Mg₂AgAlSe₄ (I-42m, tetragonal) by MACE-MPA-0 (machine-learned potential) => formation energy -0.95 eV per atom
La₂Fe₃ (10-10) (P-3m1, trigonal), 3.5 Å thick film by HSE06 => calculated E_gap 0.00 eV
Fe₁₅Pd (Pm-3m, cubic) by r²SCAN => N(E) within ~0.4 eV of E_F 0.656 states/eV per atom, spin polarization P close to the Fermi level -60.35 %, maximum local spin moment 2.869 μ_B
Bi₂SSe₂ (001) (Pnma, orthorhombic), 5.8 Å thick film by r²SCAN => electron affinity χ 4.41 eV
ThIrSi₃ (100) (I4mm, tetragonal), 4.2 Å thick film by HSEsol => calculated E_gap 0.00 eV [observed: bulk ThIrSi3 (tI10, I4mm): band gap 0 eV (a metal, no gap)]
In2AlP2Sb (Cm) by r²SCAN => calculated E_gap 1.05 eV
Ba3SnO (Imma), neutral Ba vacancy (12-fold site), 30-atom cell, from the pure elements by MS-B86bl (remark: doubtful: it includes the strain energy of another functional's geometry) => E_form 1.53 eV
SrCo₂Ga₃ (Cmcm, orthorhombic), Ni at the Co position (Ni_Co), 1 in every 8 substituted by PET-OMat-S (machine-learned potential) => energy of substitution -0.39 eV
ordered Sn₀.₂₅Si₀.₂₅Ge₀.₅ (10-10) (P-3m1, trigonal), H-capped slab of thickness 3.6 Å by r²SCAN => ionization energy 4.91 eV
MnCoB₂ (Pmc2₁, orthorhombic), Cr at the Mn position (Cr_Mn), 25% Cr doping by PBEsol => N(E) within ~0.4 eV of E_F 0.867 states/eV per atom, spin polarization P close to the Fermi level -5.43 %, total spin magnetic moment of the cell 4.244 μ_B, maximum local spin moment 1.285 μ_B
Fe₃Co₄Ni₅ (P2/m, monoclinic), Pt at the Ni position (Pt_Ni) (site 1 of 3), 1 in every 10 substituted by TM (remark: doubtful: it includes the strain energy of another functional's geometry) => energy of substitution -0.12 eV
FePd3 (I4/mmm) by BLYP => N(E) within ~0.2 eV of E_F 0.687 states/eV per atom, ⟨v_F⟩ 3.175 10⁵ m/s, spin polarization P close to the Fermi level -51.34 %, maximum local spin moment 3.301 μ_B [observed: FePd3 (Pm-3m): ordered moment 2.86 μB (for Fe, ordered alloy, neutron diffraction)]
ordered Mg₀.₅Zn₀.₅O (Pmmn, orthorhombic) by r²SCAN => calculated E_gap 3.12 eV [observed: Mg0.5Zn0.5O (alloy): band gap 4.5 eV (film)]
BaPt4Si4 (I4/m), (100) surface, 12.7 Å film by MACE-MPA-0 (machine-learned potential) => surface energy per unit area 1.17 J/m^2
HfNbTe4 (P-3m1), neutral Nb vacancy, 24-atom cell, from the pure elements by HSE06+D3(BJ) (remark: doubtful: it includes the strain energy of another functional's geometry) => E_form 2.84 eV
HfNbAg (100) (P4/nmm, tetragonal), 6.8 Å thick film by HSEsol => WF 3.71 eV
Cu₃Al (11-20) (P3m1, trigonal), 5.3 Å thick film by rev-vdW-DF2 => N(E) within ~0.2 eV of E_F 0.395 states/eV per atom
orthorhombic perovskite barium titanium oxide, neutral Ba vacancy (V_Ba), supercell of 30 atoms by r²SCAN => average displacement of first-nearest-neighbor atoms away from the defect site 0.037 angstrom, maximum change in position of a host atom 0.098 angstrom
Sc₄InC₂S (11-20) (P-6m2, hexagonal), 8.4 Å thick film by r²SCAN => WF 3.27 eV
lanthanum indium oxide (P2₁/m, monoclinic) by HISS+SOC => calculated direct band gap 5.031 eV
Sc₄HfRu (P4/mmm, tetragonal) by HSE06 => N(E) within ~0.2 eV of E_F 0.565 states/eV per atom
Hf₃Nb₃B₄ (Amm2, orthorhombic) by LDA (remark: doubtful: it includes the strain energy of another functional's geometry) => enthalpy of mixing ΔH_mix from the P4/mbm end members Nb₃B₂ and Hf₃B₂ -9.975 meV per atom
Ba₂PdPH (100) (P2₁/m, monoclinic), 13.0 Å thick film by r²SCAN => surface energy per unit area 0.23 J/m^2
Au₅Ag (100) (Cmmm, orthorhombic), 12.4 Å thick film by PBEsol => WF 5.02 eV